{"formula": "Ba2HfO3RuSi", "sg": "P4/nmm, tetragonal", "xc": "r2SCAN meta-GGA", "bulk modulus B0 [GPa]": 94}
{"formula": "ZrNiBi", "sg": "F-43m", "xc": "r2SCAN meta-GGA", "bulk modulus B0 [GPa]": 115}
{"formula": "karrooite (MgO5Ti2)", "xc": "r2SCAN meta-GGA", "bulk modulus B0 [GPa]": 178, "observed": "bulk modulus 165 GPa (karrooite, pseudobrookite type, ordered cations, isothermal, K' fixed at 4, high-pressure X-ray diffraction)"}
{"formula": "B3Fe", "sg": "Pmm2, orthorhombic", "xc": "r2SCAN meta-GGA", "bulk modulus B0 [GPa]": 280}